Calculated properties

## amorphous InGaO_x (In/Ga = 3/1), O atom (neighbours Ga at 1.93 Å (which has 6 O), Ga at 1.98 Å (5 O), In at 2.24 Å (6 O), In at 2.27 Å (6 O)), defect-free quenched configuration #8, spectral broadening 1 eV, measured ZnO peak used as the energy calibration standard
r2SCAN with half a core hole results
remark: such values missed their lab check; a learned potential made the glass
onset of the O K-edge absorption (where the cross-section reaches 0.25 Mb): 532.38 eV
centroid of the O K-edge absorption (over 528 to 548 eV): 539.24 eV
peak energy of the O K-edge absorption (1st of 3 peaks): 534.5 eV
peak energy of the O K-edge absorption (2nd of 3 peaks): 539.0 eV
peak energy of the O K-edge absorption (3rd of 3 peaks): 541.1 eV

## CoSi$_{2}$(111) (bare, Si-Co-Si termination), reacted WCl6 (split into Cl5W (on Co and Si) and Cl (on Si)), at a coverage of 0.91/nm²
r2SCAN on r2SCAN+rVV10 geometries results
remark: other products may be lower
work function with the adsorbate: 5.72 eV

## m-Hf$_{0.5}$Zr$_{0.5}$O$_{2}$ ($\bar{1}$11) slab in vacuum (P21/c, 6 cation layers), Hf and Zr in alternate planes, 2×1 cell, bare, doped with 2 La for Hf and 1 O vacancy per 88 Å² cell, dopants in the outermost cation layer
r2SCAN+rVV10 results
remark: not checked against measurements
solution energy (taking up hexagonal La2O3 and giving off monoclinic HfO2): -0.704 eV per La
change on doping in the vacuum-level step (face near the dopants minus far face): -0.82 eV

## hafnium oxide (HfO$_{2}$) (space group No. 29), Ta–H complex (Ta$_{Hf}$–H$_{i}$), charge -1, spin 1/2, about C1 symmetry, nucleus: O with 2 Hf at 2.05 to 2.11 Å, 1 Ta at 2.06 Å and 1 H at 2.28 Å, 2.06 Å from the atom with the most spin
r2SCAN on HSE06 geometries results
remark: the electron may be partly the host's own; in a test radical the isotropic part was over 25% off the all-electron value
isotropic ¹⁷O hyperfine coupling a: -7.17 MHz
axial ¹⁷O hyperfine coupling b (A∥ = a + 2b): -6.03 MHz

## hexagonal gallium nitride, Cd–S complex (Cd$_{Ga}$–S$_{N}$), charge 0, Cs symmetry, local vibrational mode: the 3rd highest of 3, mainly a stretch of Cd-S, in a phonon gap
DFT-r2SCAN results
remark: its lab check passed, but had no case like this
isotope shift of the harmonic wavenumber (³⁴S in place of ³²S at the defect's S): -8.0 cm-1

## argutite (germanium dioxide), diffusion of interstitial Ti, path: the lowest for long-range travel along one line, charge +2
DFT-HSE06 results
remark: not checked against measurements
migration barrier: 1.90 eV
migration volume (positive if pressure raises the barrier): -5.5 Å³
slope of the migration barrier with tensile biaxial strain in the (001) plane: 3 meV/%
slope of the migration barrier with tensile strain under uniaxial stress along [100] (minimum over orientations): -75 meV/%
slope of the migration barrier with tensile strain under uniaxial stress along [100] (maximum over orientations): 77 meV/%

## In-Ga-Zn oxide (amorphous, 2:3:1 metal atomic ratio), H atom (neighbours In at 1.77 Å (which has 3 O), Ga at 1.85 Å (4 O); nearest O at 2.44 and 2.46 Å; H at 2.19 Å) at an O vacancy holding two H (charge 0; as two H on metals; the missing O was bonded to 1 In and 2 Ga; nearest metals In at 1.9 Å, Ga at 2.0 Å, Ga at 2.5 Å, Ga at 3.2 Å and Ga at 3.6 Å)
HSE06 on r2SCAN geometries results
remark: such values missed their lab check, which had only other elements; a learned potential made the glass; includes a lasting rearrangement of the glass
quadrupole coupling C_Q of ²H: 0.075 MHz
field-gradient asymmetry η: 0.14

## gaseous HfF3(NH3), name: amminetrifluorohafnium
binary-encounter-Bethe (BEB) theory on G0W0 levels//ωB97X-D3(BJ) results
remark: not checked against measurements
total electron-impact ionization cross section at 50 eV: 9.66 Å²
total electron-impact ionization cross section at 70 eV: 10.8 Å²
total electron-impact ionization cross section at 100 eV: 11.1 Å²
total electron-impact ionization cross section at 200 eV: 9.63 Å²
total electron-impact ionization cross section at 500 eV: 6.11 Å²
total electron-impact ionization cross section at 1000 eV: 3.83 Å²

## amorphous In-Zn oxide (In:Zn = 1:1), In atom (bonded to 4 O; to 5 O without the defect; 2.21 Å from the defect) at an O vacancy (charge +2; the missing O was bonded to 4 In; nearest metals In at 2.2 Å, In at 2.3 Å, In at 2.4 Å, In at 2.8 Å and Zn at 3.2 Å)
DFT-r2SCAN results
remark: such values missed their lab check, which had only other elements; a learned potential made the glass
quadrupole coupling C_Q of ¹¹⁵In: -286 MHz
field-gradient asymmetry η: 0.18

## second transition state in the aqueous cleavage of the Ge-Ge bond of Ge(GeH3)3-GeH3 (a cluster model of germanium) by water (helped by H3PO4), 3 further explicit waters, etchant at 1 mol/L, direct path with no adduct; at this point: H transfer
ωB97M-V/SMD//B3LYP-D4 results
intrinsic atomic orbital charge on the central Ge: 0.40 e
intrinsic atomic orbital charge on the leaving Ge: -0.15 e

## amorphous In-Ga oxide (In:Ga = 1:1), O atom (bonded to 2 In and 1 Ga; 3.41 Å from the defect) at an O vacancy (charge +2; the missing O was bonded to 1 In and 2 Ga; nearest metals In at 2.4 Å, Ga at 2.9 Å, In at 3.3 Å, Ga at 3.4 Å and Ga at 3.5 Å)
HSE06 on r2SCAN geometries results
remark: such values missed their lab check; a learned potential made the glass; includes a lasting rearrangement of the glass
quadrupole coupling C_Q of ¹⁷O: 6.48 MHz

## ScAl (space group No. 221), vacancy-mediated Ca diffusion, substitutional on the Sc site, paired with V_Sc
RPBE on r2SCAN geometries results
remark: not checked against measurements
solute-vacancy binding energy (positive if they attract): 0.11 eV

## aqueous cleavage of the Sn-O bond of Sn(CH3)2(OH)-OSn(OH)2CH3 (a cluster model of a tin-oxo resist) by water, extra explicit H2O: 3, medium: pure water, reaction: hydrolysis
ωB97M-V/SMD//B3LYP-D4 results
remark: this method missed its lab check; includes the metal's uptake of water; the metal may hold too few waters; forms with a further bridge, which can be much lower, were left out
electronic energy of the reactant complex relative to the separated reactants: -67.8 kJ/mol
electronic energy of the product complex relative to the separated reactants: -54.0 kJ/mol

## uncharged aqueous species [Mn(C$_{5}$H$_{7}$O$_{2}$)(OH)(H$_{2}$O)$_{2}$], distorted trigonal bipyramidal, sextet, ligand bound by 2 carbonyl O; ligand, in any protonation state: acetylacetonate
B3LYP-D4/C-PCM with no outer waters results
shortest bond length from Mn to the ligand's carbonyl O: 2.098 Å
longest bond length from Mn to the ligand's carbonyl O: 2.127 Å
bond length from Mn to hydroxide: 2.001 Å
shortest bond length from Mn to water: 2.231 Å
longest bond length from Mn to water: 2.293 Å

## aqueous oxidation of the Si-P bond of SiH2(OH)-PH2 (a cluster model of phosphorus-doped silicon) by peracetic acid, 3 further explicit waters, etchant at 1 mol/L, a second alternative to the lowest path found, multistep oxidation
ωB97M-V/SMD//B3LYP-D4 results
remark: this method missed its lab check
Gibbs energy barrier at 25 °C (largest rise from the reactants or any minimum reached first): 99.1 kJ/mol

## (111) surface of germanium with one H atop every top-layer Ge atom, etch step (*Ge)SiCl3 + Cl(g) → *Ge• + SiCl4(g) (Cl• breaking the last Si-Ge back bond, from the Si side), 1.25 nm² surface cell
r2SCAN+rVV10 results
remark: not checked against measurements; its electronic state is in doubt; without the halogen atom's spin-orbit coupling
reaction energy (from the separated reactants to the separated products): -1.71 eV
reaction energy (from the separated reactants to the adsorbed products, before desorption): -1.97 eV